We ran r2SCAN+rVV10 on a neutral Cd vacancy defect (Vac(Cd)) in CdAlBSe4 (#82) (Cd-rich) and found that its energy of formation is 3.3 eV.

We ran r2SCAN on a neutral O vacancy defect (Vac(O)) in Ba2GdNbO6 double perovskite (#87) (O-rich) and found that its energy of formation is 6.5 eV.